Computed values

| crystal | symmetry | method | MLIP-relaxed volume [Å3/atom] | MLFF-predicted E_form after MLFF relaxation [eV per atom] | ML-potential decomposition energy (negative if stable, all structures relaxed with the same potential) [meV atom⁻¹] |
|---|---|---|---|---|---|
| ZrTi₂Ta₂Sb | P4/mmm | the learned potential PET-MAD, at its own relaxed structure and not DFT's | 18.93 | -0.134 | 242 |
| BeTi₃N₄ | R3m | the learned potential PET-MAD, at its own relaxed structure and not DFT's | 9.20 | -1.700 | 26 |